Calculated properties

Compound & Symmetry & Case & Functional & Remark & Result \\
\hline
HfSiC2 & P3m1, no. 156 & uniaxial ε_[1-100] = +3%, ε⊥ = 0 & PET-OMat-S (machine-learned potential) & - & E_strained − E_unstrained 9.233 meV per atom; uniaxial stress σ (positive in tension) 7.372 GPa \\
AlAs & - & (110)-plane biaxial strain: -0.75% & GGA-PBE & - & E_strained − E_unstrained 1.229 meV per atom; average in-plane normal stress (+ tensile, − compressive) -1.086 GPa \\
B2 PdCu & Pm-3m, no. 221 & (110)-plane biaxial strain: +3% & MEAM (force field) & - & E_strained − E_unstrained 15.13 meV per atom; average in-plane normal stress (+ tensile, − compressive) 5.821 GPa \\
alpha-GeTe & R3m, no. 160 & (0001)-plane biaxial strain: +1.6% & SCAN & - & E_strained − E_unstrained 4.009 meV per atom; average in-plane normal stress (+ tensile, − compressive) 1.547 GPa \\
2H-SiC & P63mc & +2.4% uniaxial strain along [0001], other dimensions held & GGA-PBEsol & - & E_strained − E_unstrained 9.759 meV per atom; uniaxial stress σ (positive in tension) 12.43 GPa \\
ordered Ga0.5Al0.5P & P3m1, no. 156 & uniaxial ε_[0001] = +2%, ε⊥ = 0 & GGA-PBEsol & - & E_strained − E_unstrained 4.414 meV per atom; uniaxial stress σ (positive in tension) 3.465 GPa \\
rutile GeO2 & - & (001)-plane biaxial strain: -0.5% & r²SCAN & - & E_strained − E_unstrained 0.789 meV per atom; average in-plane normal stress (+ tensile, − compressive) -2.233 GPa \\
α-AlF3 & R-3c, no. 167 & (0001)-plane biaxial strain: +3% & PET-OMat-S (machine-learned potential) & doubtful & E_strained − E_unstrained 2.437 meV per atom; average in-plane normal stress (+ tensile, − compressive) 1.921 GPa \\
2H graphite (C) & - & +2.4% biaxial (0001) strain at constant perpendicular cell length & GFN1-xTB (tight binding) & - & E_strained − E_unstrained 43.03 meV per atom; average in-plane normal stress (+ tensile, − compressive) 31.67 GPa \\
AlBN2 & R3m, no. 160 & (0001)-plane biaxial strain: +1.6% & optB88-vdW & - & E_strained − E_unstrained 7.120 meV per atom; average in-plane normal stress (+ tensile, − compressive) 8.300 GPa \\
AlB2-type NbB2 & P6/mmm & -1% uniaxial strain along [11-20] & PET-MAD-S 1.6 (machine-learned potential) & - & E_strained − E_unstrained 1.135 meV per atom; uniaxial stress σ (positive in tension) -3.855 GPa \\
ordered ZnS0.5Se0.5 & P-4m2, no. 115 & (001)-plane biaxial strain: +1.5% & LDA & - & E_strained − E_unstrained 2.568 meV per atom; average in-plane normal stress (+ tensile, − compressive) 1.348 GPa \\
rock-salt MgS & Fm-3m & +1.5% uniaxial strain along [110] & SevenNet-0 (machine-learned potential) & - & E_strained − E_unstrained 1.134 meV per atom; uniaxial stress σ (positive in tension) 1.354 GPa \\
wurtzite CdSe & - & (0001)-plane biaxial strain: -3% & Stillinger-Weber (force field) & - & E_strained − E_unstrained 18.64 meV per atom; average in-plane normal stress (+ tensile, − compressive) -3.736 GPa \\
bcc V & - & (110)-plane biaxial strain: +1.5% & MEAM (force field) & - & E_strained − E_unstrained 3.920 meV per atom; average in-plane normal stress (+ tensile, − compressive) 2.965 GPa \\
GaAlN2 & P4/mmm & -3% uniaxial strain along [001] & LDA & - & E_strained − E_unstrained 10.44 meV per atom; uniaxial stress σ (positive in tension) -12.86 GPa \\
Sc2InN3 & I4/mmm, no. 139 & +1.2% uniaxial deformation along [001] & PET-OMAD-S (machine-learned potential) & - & E_strained − E_unstrained 1.170 meV per atom; uniaxial stress σ (positive in tension) 2.702 GPa \\
anti-CdI2-type Ta2C & - & (0001)-plane biaxial strain: -3.6% & PET-MAD-S 1.6 (machine-learned potential) & - & E_strained − E_unstrained 52.36 meV per atom; average in-plane normal stress (+ tensile, − compressive) -17.71 GPa \\
zinc-blende Si0.5Ge0.5 & F-43m, no. 216 & (001)-plane biaxial strain: -0.8% & LDA & - & E_strained − E_unstrained 1.306 meV per atom; average in-plane normal stress (+ tensile, − compressive) -1.259 GPa \\
L12 MgAg3 & - & (001)-plane biaxial strain: -1.6% & EAM (force field) & - & E_strained − E_unstrained 1.639 meV per atom; average in-plane normal stress (+ tensile, − compressive) -0.990 GPa \\
Si2CSn & Fmm2, no. 42 & uniaxial ε_[001] = +2%, ε⊥ = 0 & rev-vdW-DF2 & - & E_strained − E_unstrained 3.989 meV per atom; uniaxial stress σ (positive in tension) 3.298 GPa \\
3R-AgInO2 & - & (0001)-plane biaxial strain: +1.2% & PET-MAD-S 1.6 (machine-learned potential) & - & E_strained − E_unstrained 2.531 meV per atom; average in-plane normal stress (+ tensile, − compressive) 2.244 GPa \\
TiSiO4 & I-4m2 & -1.2% uniaxial strain along [110] & rigid-ion Morse (force field) & - & E_strained − E_unstrained 1.294 meV per atom; uniaxial stress σ (positive in tension) -3.395 GPa \\
BN & F-43m, no. 216 & (001)-plane biaxial strain: +3% & GGA-PBEsol & - & E_strained − E_unstrained 27.60 meV per atom; average in-plane normal stress (+ tensile, − compressive) 23.98 GPa \\
BeZn2S2Se & P3m1, no. 156 & (0001)-plane biaxial strain: +1.5% & PET-OMat-S (machine-learned potential) & - & E_strained − E_unstrained 3.804 meV per atom; average in-plane normal stress (+ tensile, − compressive) 2.035 GPa \\
RbO3Br & R3m, no. 160 & (0001)-plane biaxial strain: -1% & WC & - & E_strained − E_unstrained 0.523 meV per atom; average in-plane normal stress (+ tensile, − compressive) -0.458 GPa \\
Pt & - & +2.4% biaxial (001) strain at constant perpendicular cell length & MACE-MPA-0 (machine-learned potential) & - & E_strained − E_unstrained 27.26 meV per atom; average in-plane normal stress (+ tensile, − compressive) 10.96 GPa \\
ε-Ti2N & - & +0.8% uniaxial deformation along [110] & CHGNet 0.3.0 (machine-learned potential) & - & E_strained − E_unstrained 0.537 meV per atom; uniaxial stress σ (positive in tension) 1.614 GPa \\
galena (PbS) & Fm-3m, no. 225 & (001)-plane biaxial strain: +2% & GGA-PBE & - & E_strained − E_unstrained 8.366 meV per atom; average in-plane normal stress (+ tensile, − compressive) 2.403 GPa \\
YScAlN3 & P3m1, no. 156 & (0001)-plane biaxial strain: -1% & SevenNet-l3i5 (machine-learned potential) & - & E_strained − E_unstrained 2.808 meV per atom; average in-plane normal stress (+ tensile, − compressive) -3.941 GPa \\
Cs2PbCl6 & Fm-3m, no. 225 & +2.4% biaxial (001) strain at constant perpendicular cell length & GGA-PBEsol & - & E_strained − E_unstrained 2.448 meV per atom; average in-plane normal stress (+ tensile, − compressive) 0.495 GPa \\
white tin (Sn) & - & (001)-plane biaxial strain: +2.4% & GFN1-xTB (tight binding) & - & E_strained − E_unstrained 20.59 meV per atom; average in-plane normal stress (+ tensile, − compressive) 5.897 GPa \\